Calculated properties

At the derived from the study of a defect (r²SCAN, against HSE06's band edges), and from the study of self-trapping (r²SCAN, with the carrier's self-interaction removed) level, monoclinic barium trititanate (space group No. 15) shows an energy cost of replacing a hole with a proton of -1.98 eV.
According to derived from the study of a defect (r²SCAN, against HSE06's band edges), and from the study of self-trapping (r²SCAN, with the carrier's self-interaction removed), wollastonite (monocalcium silicate) (space group No. 2) has an energy cost of replacing a hole with a proton of -1.12 eV.
At the derived from the study of a defect (r²SCAN, against HSE06's band edges), and from the study of self-trapping (r²SCAN, with the carrier's self-interaction removed) level, orthorhombic TiGa2Li2GeO8 (space group No. 17) shows an energy cost of replacing a hole with a proton of -1.38 eV.
According to derived from the study of a defect (r²SCAN, against HSE06's band edges), and from the study of self-trapping (r²SCAN, with the carrier's self-interaction removed), orthorhombic rubidium metatitanate (space group No. 64) has an energy cost of replacing a hole with a proton of -1.30 eV.
At the derived from the study of a defect (r²SCAN, against HSE06's band edges), and from the study of self-trapping (r²SCAN, with the carrier's self-interaction removed) level, H at an interstitial site in monoclinic Sc2Sr2O5 (space group No. 12) shows an energy cost of replacing a hole with a proton of -0.99 eV.
According to derived from the study of a defect (r²SCAN, against HSE06's band edges), and from the study of self-trapping (r²SCAN, with the carrier's self-interaction removed), langasite-type calcium tantalum aluminum silicate has an energy cost of replacing a hole with a proton of -1.26 eV.
According to derived from the study of a defect (r²SCAN, against HSE06's band edges), and from the study of self-trapping (r²SCAN, with the carrier's self-interaction removed), KAl3O5 (space group P212121) has an energy cost of replacing a hole with a proton of -1.22 eV.
At the derived from the study of a defect (r²SCAN, against HSE06's band edges), and from the study of self-trapping (r²SCAN, with the carrier's self-interaction removed) level, monoclinic Ga3ScO6 (space group No. 8) shows an energy cost of replacing a hole with a proton of -1.46 eV.
At the derived from the study of a defect (r²SCAN, against HSE06's band edges), and from the study of self-trapping (r²SCAN, with the carrier's self-interaction removed) level, rhombohedral ErPr3O6 (space group No. 148) shows an energy cost of replacing a hole with a proton of -1.37 eV.
According to derived from the study of a defect (r²SCAN, against HSE06's band edges), and from the study of self-trapping (r²SCAN, with the carrier's self-interaction removed), monoclinic Sc3O4F (space group No. 12) has an energy cost of replacing a hole with a proton of -1.78 eV.
At the derived from the study of a defect (r²SCAN, against HSE06's band edges), and from the study of self-trapping (r²SCAN, with the carrier's self-interaction removed) level, triclinic Be2Tm2O5 (space group No. 2) shows an energy cost of replacing a hole with a proton of -1.33 eV.
At the derived from the study of a defect (r²SCAN, against HSE06's band edges), and from the study of self-trapping (r²SCAN, with the carrier's self-interaction removed) level, orthorhombic AlAc3O6 (space group No. 36) shows an energy cost of replacing a hole with a proton of -1.60 eV.